Simulation summary

formula	space group	functional	ε2^inter(3 eV)	ε2^inter(5 eV)
SrIn2Sn2	P-3m1	r2SCAN meta-GGA	19	5.1
HfPdCuSi2	I-4m2, No. 119	r2SCAN meta-GGA	13	10